Computed values

When a slab cut parallel to the (100) plane of Ba₂Au₅Ga (about 10 Å thick, orientation given in the ordered crystal's axes, with silver in place of the outermost gold) is calculated with TM, the electron work function is 3.53 eV. We ran r²SCAN+rVV10 on a two-dimensional crystal of HfZr₂STe₅ in Cm, monoclinic (thickness of 2 layers) (remark: doubtful) and found that its electron work function is 5.01 eV. When a Th₂Pd₂In(100) slab in P4/mbm, tetragonal (7.8 Å thick film) is calculated with r²SCAN+D3(BJ)-ATM+SOC, the electron work function is 3.25 eV. We ran HSE06 on a CaPdCuGa₂(100) slab in I4̄m2, tetragonal (6.4 Å thick film) and found that its electron work function is 3.74 eV.